Calculated properties

Q: What does r2SCAN give for the Tl$_{3}$Sb$_{3}$O$_{11}$(11$\bar{2}$0) surface (R$\bar{3}$) (remark: may be polar)?
A: The E$_{surf}$ is 0.9 J/m^2.